First-principles data

## orthorhombic AlB₂N₃ (Imm2), [010]–[001] shear strain: +2.25%
DFT (PBE) results
electron effective mass: 0.41 mₑ

## eitelite Na₂MgC₂O₆, at 5 GPa
DFT (PBE) results
electron effective mass: 1.24 mₑ